First-principles data

According to mBJ, CaZn3Ta4N4O8 in P-42m (remark: doubtful) has a mean electron mass of 0.45 m_e. According to OFR2, LaBiPbSnO6 in R3 has a mean electron mass of 0.83 m_e. According to r²SCAN+D3(BJ)-ATM+SOC, SrAgTaS4 in P2_1/m has a mean electron mass of 1.37 m_e. According to r²SCAN+D3(BJ)-ATM, ordered Cd0.25Zn0.75Se0.5Te0.5 in P3m1 has a mean electron mass of 0.11 m_e. According to hybrid DFT (HSE06), Cs10AgAuO4Te2 in I4/mmm has a mean electron mass of 0.57 m_e. According to DFT (LDA), an ultrathin sheet of tin sesquioxide in C2/m (layer number N = 1) has a mean electron mass of 0.78 m_e. At the HSE06+D3 level, vanadium oxyphosphate in P4/nmm shows a mean electron mass of 2.10 m_e. According to DFT-PBEsol, Mg2Ge3O8 in C2/m has a mean electron mass of 0.33 m_e.